At the rev-vdW-DF2 level, Al(iPr-amd)Cl adsorbed on Al-terminated NiAl(100) (iPr-amd: N,N'-diisopropylacetamidinate) shows a work function change on adsorption (one adsorbate per 1.49 nm²) of -0.33 eV and a highest harmonic wavenumber of the adsorbate of 3048 cm-1. According to rev-vdW-DF2, AlI3 adsorbed on Al-terminated Al3Ti(110) precovered with 3.6 N(CH3)2 per nm² (1.4 nm² cell) (remark: the layer rearranges into a higher form than its reference, and a lower one may exist) has a work function change on adsorption of 0.86 eV and a highest harmonic wavenumber of the adsorbate of 272 cm-1.